Q: What does DFT-r2SCAN give for the (0001) surface of hexagonal Zr6NiBi2 (#189) (outermost layer Zr3Ni, subsurface Zr3Bi2 and, on the other side, outermost layer Zr3Bi2, subsurface Zr3Ni)?
A: The mean surface energy is 1.67 J/m² and the mean tensile surface stress averaged over directions is 1.0 N/m.

Task: estimate the DFT-r2SCAN result for the (011) surface of orthorhombic Y3Ga9Al2 (#71) (outermost layer Ga, subsurface Y and, on the other side, outermost layer Ga, subsurface Ga and Y).
Answer: mean surface energy 0.81 J/m² and mean tensile surface stress averaged over directions 1.5 N/m

Q: What does DFT-r2SCAN give for the (001) surface of LaRh2Bi2 (P21/m) (ending in Rh over 2 Bi and, on the other side, ending in La over Bi)?
A: The mean surface energy is 0.96 J/m² and the mean tensile surface stress averaged over directions is 0.2 N/m.

Q: What does DFT-r2SCAN give for the (10-11) surface of rhombohedral Mn2TiV3(PO4)6 (#146) (outermost layer V, subsurface O and O and, on the other side, outermost layer O, subsurface O and PO)?
A: The mean surface energy is 1.27 J/m² and the mean tensile surface stress averaged over directions is 0.2 N/m.